hafnium nitride (HfN) [P-62m] by PBEsol (remark: without LO-TO splitting) → ω_max(Γ) 716 cm-1
Sc3SbBi2 [P-3m1] by PBEsol → electronic density of states near the Fermi level (within about 0.2 eV) 0.200 states/eV per atom
Li2RaGeSe4 [I-42m], -1.6% biaxial strain in the (001) plane by HSE06 → lattice constant a 6.924 Å, c lattice constant 8.824 Å, ρ 4.933 g/cm3, mean NN distance 2.546 Å, minimum distance from Ra to its nearest neighbors 3.324 Å, largest Ra–ligand distance in the first coordination shell 3.546 Å
TiSi3Ge4 [Pm] by LAK (remark: doubtful: it includes the strain energy of another functional's geometry) → ΔEf 0.24 eV per atom
ZrSn3S4Se4 [P3m1] by HSE06+D3(BJ) → mean atomic volume 23.3 Å³ per atom
Ba2LaBiO6 [R-3] by HSE06 → ΔEf -2.40 eV per atom
Sr4PbS5 [I4/m] by LDA → ΔEf -1.98 eV per atom
Ge2MgS2Te [P3m1] by r2SCAN → ΔEf -0.49 eV per atom
CaSn2O5 [C2/c] by HSE06 → computed minimum direct band gap 3.327 eV
ordered Sn0.75Ge0.25S0.5Se1.5 [Pm] by r2SCAN+D3(BJ) → conduction-band effective mass 0.33 m₀
Sc3Zn2In [P4/mmm] by SevenNet-0 (machine-learned potential) → elastic modulus C44 19.92 GPa, Poisson's ratio νH in the Hill approximation 0.404, longitudinal wave velocity of the polycrystalline aggregate 4.141 km s⁻¹, polycrystalline transverse sound velocity 1.662 km s⁻¹, Debye temperature from elastic constants 205.8 K
ordered AuGaTe0.5Se1.5 [C2] by r2SCAN → ρ 7.243 g/cm3, mean NN distance 2.481 Å, lattice constant a 12.54 Å, unit cell dimension b 6.080 Å, c lattice constant 6.048 Å, interaxial angle β in the conventional cell 116.8 °
Cd4Zn3S6Se [R3m], at 3 GPa by r2SCAN → minimum optical phonon frequency ω_min at the Γ point (imaginary modes negative) 21.74 cm-1
AgAl [Cmme] by rVV10 (remark: doubtful) → electronic density of states near the Fermi level (within about 0.2 eV) 0.290 states/eV per atom
ZrTi2N3 [R32] by optB88-vdW → electronic density of states near the Fermi level (within about 0.4 eV) 0.370 states/eV per atom
Mn3ZnO4 [P-43m] by r2SCAN (remark: not the ground state) → electronic density of states near the Fermi level (within about 0.4 eV) 0.146 states/eV per atom, spin polarisation near the Fermi level 98.97 %, maximum zone-centre phonon frequency ω_max of the modelled cell 509.3 cm-1, largest atomic spin magnetic moment 4.220 μB, ZnO–MnO mixing energy (F-43m endmembers as reference) -9.447 meV atom⁻¹